DFT results

crystal; space group; system; theory; shortest Br-Co interatomic distance [Å]; shortest Br-Si interatomic distance [Å]; d(Br–V_Co) with the vacancy at the nearest ideal Co site [Å]
cobalt monosilicide; P2_13; Br at an interstitial site, preferred site, Br with 3 Co and 3 Si as neighbors, host Co displaced from regular lattice positions; DFT-r2SCAN; 2.09; 2.26; 0.77